Calculated properties

Task: estimate the GGA-PBE result for Sn₂NiCu in P3̄m1, No. 164.
Answer: ρ 8.161 g/cc, mean distance to the closest neighbouring atom 2.598 Å, unit cell dimension a 4.058 Å, unit cell dimension c 5.132 Å and mean Cu-site bond distance (CN = 8) 2.678 Å